cubic FeSi(100) deposited on cubic In2O3(100) was studied in r2SCAN+rVV10, where its shortest interatomic distance across the interface equals 1.68 Å. CsCl-type ThTe(100) deposited on monoclinic InGa3N4(010) [wurtzite (11-20)] was studied in r2SCAN+rVV10, where its shortest interatomic distance across the interface equals 2.17 Å and its interface dipole Δ equals -0.53 eV. Within r2SCAN+rVV10, tetragonal TiAl(101) deposited on orthorhombic ScAlO3(100) is found to have a shortest interatomic distance across the interface of 1.95 Å and an interface dipole Δ of 1.08 eV. Within r2SCAN+rVV10, tetragonal Nb21S8(110) deposited on zinc-blende AlSb(110) is found to have a shortest interatomic distance across the interface of 2.68 Å and an interface dipole Δ of -0.76 eV.